Calculations on ScTi₃C₄ (space group Cmmm, #65) (biaxial ε∥ = -1.5%, (010) plane) with DFT-PBEsol yield a maximum distance from Sc to its first-shell neighbors of 2.242 Å and an out-of-plane strain ε⊥ for the (010) orientation of 0.697 %.
Calculations on ScInAlN₃ (space group Imm2, #44) (-1.5% [100] uniaxial strain) with DFT-PBE yield a maximum distance from Sc to its first-shell neighbors of 2.311 Å and an average strain perpendicular to the loading direction of 0.342 %.
With DFT-PBEsol, we obtain for YScSi₂O₇ (space group C2, #5) (-1% [100] uniaxial strain) a maximum distance from Sc to its first-shell neighbors of 2.143 Å and an average strain perpendicular to the loading direction of 0.367 %.
With DFT-r2SCAN, we obtain for ScTaO₄ (space group Cmc2₁, #36) (under 15 GPa pressure) a maximum distance from Sc to its first-shell neighbors of 2.386 Å and a ΔV/V0 of -10.35 %.
With DFT-PBE, we obtain for Sc2InN3 (space group Immm) (at 6 GPa) a maximum distance from Sc to its first-shell neighbors of 2.272 Å and a ΔV/V0 of -3.003 %.
Calculations on ScAlN2 (space group C2/m) (+2% biaxial strain in the (001) plane) with DFT-PBEsol yield a maximum distance from Sc to its first-shell neighbors of 2.238 Å and an out-of-plane strain ε⊥ for the (001) orientation of -1.221 %.
Calculations on La₃Sc₂N₅ (space group C2/m, #12) (biaxial ε∥ = +0.5%, (001) plane) with DFT-PBEsol yield a maximum distance from Sc to its first-shell neighbors of 2.632 Å and an out-of-plane strain ε⊥ for the (001) orientation of -0.337 %.
Calculations on ScAlO₃ (space group C2/m, #12) (biaxial ε∥ = -1.6%, (001) plane) with DFT-PBEsol yield a maximum distance from Sc to its first-shell neighbors of 2.155 Å and an out-of-plane strain ε⊥ for the (001) orientation of 1.032 %.
Calculations on ScGe (space group Cmcm) (+1% biaxial strain in the (100) plane) with DFT-PBEsol yield a maximum distance from Sc to its first-shell neighbors of 3.022 Å and an out-of-plane strain ε⊥ for the (100) orientation of -0.716 %.
Calculations on CsSc₃Au₂Te₆ (space group C2/m, #12) (+0.75% [010] uniaxial strain) with DFT (LDA) yield a maximum distance from Sc to its first-shell neighbors of 2.947 Å and an average strain perpendicular to the loading direction of -0.171 %.
With DFT-PBE, we obtain for Sc₂In₃AlN₆ (space group Cm, #8) (biaxial ε∥ = -2.4%, (001) plane) a maximum distance from Sc to its first-shell neighbors of 2.341 Å and an out-of-plane strain ε⊥ for the (001) orientation of 2.586 %.
With DFT-PBE, we obtain for Sc3Ga2AlN6 (space group Cm) (+1.6% biaxial strain in the (100) plane) a maximum distance from Sc to its first-shell neighbors of 2.149 Å and an out-of-plane strain ε⊥ for the (100) orientation of -1.077 %.